Computed values

r2SCAN gives La2Pt7Al12 intermetallic (P-6) a density of 9.03 g/cm³, an energy above competing phases of 24 meV/atom, a cohesive energy of 5.40 eV/atom and a states at Fermi level of 0.24 per eV per atom.
r2SCAN predicts that Li3Zn2Ga9 (Immm) has a density of 5.43 g/cm³, an energy above competing phases of 55 meV/atom, a cohesive energy of 2.54 eV/atom and a states at Fermi level of 0.19 per eV per atom.
r2SCAN gives BiIn3Te2 (I4/mmm) a density of 7.36 g/cm³, an energy above competing phases of 75 meV/atom, a cohesive energy of 2.61 eV/atom and a states at Fermi level of 0.34 per eV per atom.
r2SCAN+rVV10 gives Ga31WSb24As8 (Cm) a density of 5.66 g/cm³, an energy above competing phases of 69 meV/atom and a cohesive energy of 3.22 eV/atom.
r2SCAN+rVV10 predicts that CuZn2B3C16N16 (Cm) has a density of 1.86 g/cm³, an energy above competing phases of 598 meV/atom and a cohesive energy of 5.63 eV/atom.
r2SCAN gives Ti2GeO6 (P42/mnm) (no spin) a density of 4.85 g/cm³ and a cohesive energy of 6.16 eV/atom.
r2SCAN predicts that wurtz-stannite ZnCu2SiS4 has a density of 4.04 g/cm³, an energy above competing phases of -15 meV/atom and a cohesive energy of 3.89 eV/atom. In the lab, it shows a density of 3.94 g/cm³ (orthorhombic).
r2SCAN+rVV10 predicts that niobium selenide (Nb2Se) (C2/m) has a density of 7.90 g/cm³, an energy above competing phases of -22 meV/atom, a cohesive energy of 6.05 eV/atom and a states at Fermi level of 0.51 per eV per atom.